MoSe2 in C2/m (ε_biax = +2.25% in the (100) plane, all other strains zero) was studied in LDA, where its elastic strain energy equals 15.08 meV per atom and its mean biaxial stress (tension positive) equals 5.103 GPa.

Within r²SCAN, Cu2CdSnTe4 in I-42m (-1.5% uniaxial strain along [100]) is found to have an elastic strain energy of 0.760 meV per atom and a uniaxial normal stress (compression negative) of -0.515 GPa.

Within r²SCAN, Au2CdGeS4 in Pmn21 (-0.8% biaxial strain in the (100) plane) is found to have an elastic strain energy of 0.575 meV per atom and a mean biaxial stress (tension positive) of -0.414 GPa.

Within PBEsol, Y2Ni4AlSi3 in P-4m2 (-1.6% biaxial strain in the (001) plane) is found to have an elastic strain energy of 4.570 meV per atom and a mean biaxial stress (tension positive) of -3.035 GPa.

USb2 in P4/nmm (uniaxially strained by +0.5% along [100]) was studied in SevenNet-0 (machine-learned potential), where its elastic strain energy equals 0.047 meV per atom and its uniaxial normal stress (compression negative) equals 0.124 GPa.

CdTiO3 in Pna21 (-2.25% biaxial strain in the (010) plane, other dimensions held) was studied in PET-OMat-S (machine-learned potential), where its elastic strain energy equals 12.08 meV per atom and its mean biaxial stress (tension positive) equals -7.561 GPa.

Within r²SCAN, Mg2YSbO6 in R3 (+1.2% shear strain between [0001] and [1-100]) is found to have an elastic strain energy of 0.472 meV per atom and a τ_shear of 1.057 GPa.

GaAl2P3 in P3m1 (uniaxially strained by -1.6% along [0001]) was studied in GFN1-xTB (tight binding), where its elastic strain energy equals 1.964 meV per atom and its uniaxial normal stress (compression negative) equals -1.898 GPa.

Within r²SCAN, Sr2SnO4 in P21/c (-0.8% uniaxial strain along [010]) is found to have an elastic strain energy of 0.491 meV per atom and a uniaxial normal stress (compression negative) of -1.042 GPa.

ordered Sn0.3Ge0.4Si0.3 in Imm2 (ε_biax = +1.5% in the (001) plane, all other strains zero) was studied in SevenNet-0 (machine-learned potential), where its elastic strain energy equals 3.780 meV per atom and its mean biaxial stress (tension positive) equals 1.484 GPa.

YAlCl6 in C2 (+2% biaxial strain in the (001) plane, other dimensions held) was studied in r²SCAN+D3(BJ), where its elastic strain energy equals 3.365 meV per atom and its mean biaxial stress (tension positive) equals 1.256 GPa.

Y3Lu3Ta2O14 in C2 (sheared by +3.6% between the [010] and [001] axes) was studied in MACE-MPA-0 (machine-learned potential), where its elastic strain energy equals 5.182 meV per atom and its τ_shear equals 3.465 GPa.

Within PET-OMat-S (machine-learned potential), L10 NiFe (sheared by +2.25% between the [001] and [100] axes) is found to have an elastic strain energy of 2.168 meV per atom and a τ_shear of 2.751 GPa.

Mg2V2O7 in P-1 (-3% biaxial strain in the (001) plane) was studied in r²SCAN, where its elastic strain energy equals 12.96 meV per atom and its mean biaxial stress (tension positive) equals -5.748 GPa.

TaAs2 in C2/m (uniaxially strained by +1.5% along [010]) was studied in PET-OMAD-S (machine-learned potential), where its elastic strain energy equals 1.666 meV per atom and its uniaxial normal stress (compression negative) equals 2.112 GPa.

Within r²SCAN+D3(BJ)-ATM, C7H6ClN3O4S2 in P1 (+1.5% biaxial strain in the (001) plane, other dimensions held) is found to have an elastic strain energy of 0.517 meV per atom and a mean biaxial stress (tension positive) of 0.466 GPa.

Cd6S2Se3Te in Pm (+1.6% strain along the [001] axis, no transverse cell relaxation) was studied in PBEsol, where its elastic strain energy equals 1.489 meV per atom and its uniaxial normal stress (compression negative) equals 1.307 GPa.

NbRuCo4 in F-43m (ε_biax = +1.5% in the (111) plane, all other strains zero) was studied in MACE-MPA-0 (machine-learned potential), where its elastic strain energy equals 8.418 meV per atom and its mean biaxial stress (tension positive) equals 6.910 GPa.

ordered Hf0.25Zr0.75S2 in C2/m (sheared by +5.4% between the [010] and [100] axes) was studied in r²SCAN+D3(BJ), where its elastic strain energy equals 3.093 meV per atom and its τ_shear equals 0.801 GPa.

ordered Hg0.6Zn0.4S in R3m ((11-20) in-plane biaxial strain of +2%) was studied in Stillinger-Weber (force field), where its elastic strain energy equals 6.614 meV per atom and its mean biaxial stress (tension positive) equals 2.222 GPa.

Pb3Sn2SSe4 in R3m (-4.5% biaxial strain in the (0001) plane, other dimensions held) was studied in GAM, where its elastic strain energy equals 55.35 meV per atom and its mean biaxial stress (tension positive) equals -4.969 GPa.

Within PBEsol, MgHfPtZn in P42/mmc (+3.6% biaxial strain in the (001) plane) (remark: doubtful) is found to have an elastic strain energy of 12.64 meV per atom.

Within GFN1-xTB (tight binding), Al2GaPAs2 in Imm2 (sheared by +4.5% between the [100] and [001] axes) is found to have an elastic strain energy of 5.918 meV per atom and a τ_shear of 1.911 GPa.

Within MEAM (force field), Ni in Fm-3m (-0.75% uniaxial strain along [111]) is found to have an elastic strain energy of 0.619 meV per atom and a uniaxial normal stress (compression negative) of -2.426 GPa.